Calculated properties

formula, symmetry, system, theory, remark, result
Ag₂In₂SeS₃, #5, -, r2SCAN+rVV10, -, highest phonon frequency ω_max 342 1/cm; highest zone-centre LO frequency 342 1/cm; phonon band center 161 1/cm; Θ_D from the first moment of the phonon DOS 308 K; maximum phonon gap width Δω_max 45 1/cm; zero-point energy 29.9 meV/atom
MgZn₃S₄, #6, at 300 K, r²SCAN, -, phonon frequency at 50% of cumulative κ_lat (grain size 100 nm) 67 1/cm; phonon frequency at 90% of cumulative κ_lat (grain size 100 nm) 131 1/cm
Cu2InGaTe2Se2, C2, -, r2SCAN+rVV10 and r2SCAN, -, dimensionless Fröhlich coupling strength for electrons 0.089; polaron binding energy for electrons 2.2 meV; electron effective mass including polaronic renormalisation 0.057 m_0; Fröhlich α (holes) 0.234; stabilisation energy of the hole polaron 5.7 meV; mean polar LO phonon energy 24 meV
Na₂PdP₂O₇, #15, negative charge carriers (e⁻), r2SCAN+SOC, "The electrons are so heavy that they may hop rather than move in bands, which the calculation assumes", 300 K Seebeck coefficient when doped to 1e+18 carriers per cubic centimeter -723 uV/K; 300 K Seebeck coefficient when doped to 1e+19 carriers per cubic centimeter -524 uV/K; 300 K Seebeck coefficient when doped to 1e+20 carriers per cubic centimeter -326 uV/K; 300 K Seebeck coefficient when doped to 1e+21 carriers per cubic centimeter -127 uV/K